Computed values

ordered Si₀.₅Ge₀.₅O₂ in P1, at 2 GPa by r²SCAN -> electron effective mass m* 0.57 m_0